Simulation summary

Formula & System & Theory & Remark & Result \\
\hline
isolated slab with 5 metal-atom layers built from bulk P21/c HfO2 in the (111) orientation & HCl uptake: 1 per 49 Å² per face & one-shot HSE06 on r2SCAN+rVV10 orbitals and geometries & not checked against measurements & surface energy (mean of both faces, relative to the crystal and free HCl at 0 K) 0.76 J/m2; energy relative to the bulk monoclinic (P21/c) phase and free HCl at 0 K 229.4 meV per cation; energy change from the bare film (per HCl taken up, negative if favorable) -1.804 eV \\
isolated slab with 8 metal-atom layers built from bulk P21/c ZrO2 in the (-101) orientation & NH3 uptake: 3 per 35 Å² per face & one-shot HSE06 on r2SCAN+rVV10 orbitals and geometries & not checked against measurements & surface energy (mean of both faces, relative to the crystal and free NH3 at 0 K) 0.36 J/m2; energy relative to the bulk monoclinic (P21/c) phase and free NH3 at 0 K 98.9 meV per cation; energy change from the bare film (per NH3 taken up, negative if favorable) -0.743 eV \\
a free-standing (100) film of 8 cation layers cut from monoclinic (P21/c) Hf0.5Zr0.5O2 & Hf and Zr in alternate planes, bare & PBEsol on r2SCAN+rVV10 geometries & not checked against measurements & surface energy (mean of both faces) 1.70 J/m2; energy relative to the bulk monoclinic (P21/c) phase 363.1 meV per cation; magnitude of the difference between its faces' vacuum levels 0.00 eV \\